Relaxed structures from a DFT study of the reaction CoCp(CO)2* → CoCp(CO)* + CO* on Si-terminated CoSi2(111) precovered with 6.1 I per nm²

They can include metastable forms and reference structures, such as a clean host or a free molecule. Learned potentials proposed many of the starting structures, and made any amorphous part.

A slab (Co48I9Si96), relaxed in rev-vdW-DF2 with the first 72 atoms held:
153
Lattice="13.1029 0 0 -6.5515 11.3475 0 0 0 30" pbc="T T F"
Si 4.368 0 6
Si 10.919 0 6
Si 1.092 1.891 6
Si 7.643 1.891 6
Si -2.184 3.783 6
Si 4.368 3.783 6
Si 1.092 5.674 6
Si 7.643 5.674 6
Si -2.184 7.565 6
Si 4.368 7.565 6
Si -5.46 9.456 6
Si 1.092 9.456 6
Co 2.184 0 6.772
Co 8.735 0 6.772
Co -1.092 1.891 6.772
Co 5.46 1.891 6.772
Co 2.184 3.783 6.772
Co 8.735 3.783 6.772
Co -1.092 5.674 6.772
Co 5.459 5.674 6.772
Co -4.368 7.565 6.772
Co 2.184 7.565 6.772
Co -1.092 9.456 6.772
Co 5.459 9.456 6.772
Si 0 0 7.544
Si 6.551 0 7.544
Si 3.276 1.891 7.544
Si 9.827 1.891 7.544
Si 0 3.783 7.544
Si 6.551 3.783 7.544
Si -3.276 5.674 7.544
Si 3.276 5.674 7.544
Si 0 7.565 7.544
Si 6.551 7.565 7.544
Si -3.276 9.456 7.544
Si 3.276 9.456 7.544
Si 2.184 0 9.088
Si 8.735 0 9.088
Si -1.092 1.891 9.088
Si 5.46 1.891 9.088
Si 2.184 3.783 9.088
Si 8.735 3.783 9.088
Si -1.092 5.674 9.088
Si 5.459 5.674 9.088
Si -4.368 7.565 9.088
Si 2.184 7.565 9.088
Si -1.092 9.456 9.088
Si 5.459 9.456 9.088
Co 0 0 9.861
Co 6.551 0 9.861
Co 3.276 1.891 9.861
Co 9.827 1.891 9.861
Co 0 3.783 9.861
Co 6.551 3.783 9.861
Co -3.276 5.674 9.861
Co 3.276 5.674 9.861
Co 0 7.565 9.861
Co 6.551 7.565 9.861
Co -3.276 9.456 9.861
Co 3.276 9.456 9.861
Si 4.368 0 10.633
Si 10.919 0 10.633
Si 1.092 1.891 10.633
Si 7.643 1.891 10.633
Si -2.184 3.783 10.633
Si 4.368 3.783 10.633
Si 1.092 5.674 10.633
Si 7.643 5.674 10.633
Si -2.184 7.565 10.633
Si 4.368 7.565 10.633
Si -5.46 9.456 10.633
Si 1.092 9.456 10.633
Si -0.004 0.013 12.171
Si 6.546 0.005 12.173
Si 3.266 1.903 12.171
Si 9.815 1.879 12.172
Si 0.001 3.782 12.177
Si 6.537 3.765 12.17
Si 3.292 5.68 12.171
Si 9.812 5.659 12.166
Si 0.023 7.574 12.165
Si 6.553 7.572 12.174
Si -3.284 9.474 12.167
Si 3.3 9.46 12.168
Co 10.906 3.774 12.947
Co 1.108 5.683 12.945
Co 7.625 5.656 12.942
Co -2.179 7.562 12.874
Co 1.121 9.466 12.94
Co 4.352 0.016 12.957
Co 10.921 0.004 12.988
Co 1.089 1.895 12.99
Co 7.631 1.885 12.987
Co 4.363 3.784 12.987
Co 4.382 7.573 12.986
Co -5.463 9.477 12.958
Si -4.363 7.561 13.644
Si -1.087 9.454 13.643
Si 2.181 0.006 13.746
Si 8.737 0.002 13.734
Si -1.099 1.905 13.722
Si 5.444 1.884 13.738
Si 2.175 3.795 13.721
Si 8.723 3.775 13.713
Si -1.089 5.672 13.659
Si 5.458 5.672 13.733
Si 2.198 7.573 13.713
Si 5.476 9.465 13.74
Si -2.18 7.547 15.12
Si 10.883 3.811 15.217
Si 1.073 5.714 15.215
Si 7.647 5.656 15.211
Si -5.413 9.427 15.234
Si 1.096 9.438 15.208
Si -2.192 11.288 15.233
Si 1.088 1.883 15.265
Si 7.616 1.856 15.259
Si 4.358 3.76 15.257
Si 4.402 7.565 15.258
Si 4.383 11.336 15.258
Co -4.348 7.529 15.941
Co -1.08 9.417 15.938
Co -1.104 5.683 15.988
Co 8.72 0.036 16.115
Co -1.114 1.931 16.084
Co 5.424 1.879 16.118
Co 2.146 3.815 16.084
Co 8.692 3.809 16.076
Co 5.424 5.7 16.115
Co 2.172 7.608 16.075
Co 5.479 9.472 16.119
Co -4.353 11.31 16.144
Si 9.814 1.93 16.54
Si 6.526 3.779 16.55
Si 3.238 5.698 16.541
Si 0.015 0.018 16.577
Si 3.243 1.882 16.575
Si -0.059 3.87 16.559
Si -3.238 5.749 16.623
Si 6.654 7.548 16.599
Si -0.095 7.567 16.62
Si -3.196 9.311 16.64
Si 3.282 9.47 16.552
Si -0.046 11.248 16.595
I -0.756 1.33 18.701
I 5.831 1.275 18.714
I 2.483 3.2 18.701
I 9.258 3.452 18.684
I 5.872 5.115 18.694
I 2.19 6.936 18.686
I 5.787 8.816 18.715
I 2.442 10.701 18.694
I -3.951 10.601 18.752
